| Crystal | System | Method | Remark | ¹⁷O quadrupolar coupling constant C_Q [MHz] | Asymmetry parameter η of the electric field gradient tensor |
|---|---|---|---|---|---|
| In-Ga-Zn oxide (amorphous, 10:1:1 metal atomic ratio) | O atom (bonded to 2 In and 1 Ga; 3.18 Å from the defect) at an O vacancy (charge 0; the missing O was bonded to 3 In; nearest metals In at 1.4 Å, In at 2.1 Å, In at 2.2 Å, In at 3.2 Å and In at 3.6 Å) | DFT (r2SCAN) | such values missed their lab check; a learned potential made the glass | 4.30 | 0.52 |